Calculated properties

Q: What does DFT-PBE give for a neutral Sb-on-Sn antisite defect (Sb_Sn) in Ag₄In₂SnSb (space group Pmm2) (32-atom cell, from the pure elements)?
A: The ΔE_f is 0.1 eV.